DFT results

We ran r²SCAN on a Ga atom (bonded to 4 O; 3.55 Å from the defect) at an O vacancy holding two H (charge 0; as two H on metals; the missing O was bonded to 1 In and 2 Ga; nearest metals Ga at 2.0 Å, Ga at 2.0 Å, In at 2.4 Å, Zn at 2.9 Å and Zn at 3.0 Å) in amorphous InGaZnO4 (remark: such values missed their lab check; a learned potential made the glass) and found that its C_Q(⁷¹Ga) is -5.6 MHz and its asymmetry ηQ of the quadrupole coupling tensor is 0.69.